| crystal | symmetry | case | functional | remark | result |
|---|---|---|---|---|---|
| trigonal Ba5O15Ta4 | P-3m1 | P_O center (site 1 of 3), 1 in every 15 substituted | revPBE0 | - | calculated HOMO-LUMO gap 0.000 eV |
| antifluorite Li2S | Fm-3m | neutral H_i center, cell size N_atoms = 48 | HSE06@PBE | - | calculated HOMO-LUMO gap 1.904 eV; total spin moment per cell 1 μB; largest local magnetic moment (spin contribution) 0.189 μB |
| trigonal Mo3SeTe7V | P3m1 | Bi_Te center (site 6 of 7), 1 in every 21 substituted | hybrid DFT (HSE06) | - | calculated HOMO-LUMO gap 0.000 eV; total spin moment per cell 4 μB; largest local magnetic moment (spin contribution) 1.751 μB |
| InNbO4 | P2/c | Lu substituting for Nb, 12.5% Lu | DD-r2SCANH | - | calculated HOMO-LUMO gap 2.770 eV; total spin moment per cell 2 μB; largest local magnetic moment (spin contribution) 0.846 μB |
| orthorhombic AuLi7N2 | Cmmm | - | MGGAC | - | calculated HOMO-LUMO gap 0.067 eV |
| orthorhombic In4NP3 | Amm2 | neutral V_P center (site 2 of 2), cell size N_atoms = 32 | DFT (r2SCAN) | - | calculated HOMO-LUMO gap 0.000 eV |
| α-NbO2 | - | neutral V_O center (site 2 of 4), cell size N_atoms = 48 | DFT (PBEsol) | doubtful: the cell isn't fully relaxed | calculated HOMO-LUMO gap 0.089 eV |
| BiSb5Se6Te3 | P1 | neutral Se vacancy (site 4 of 6), 30-atom cell | rVV10 | - | calculated HOMO-LUMO gap 0.125 eV |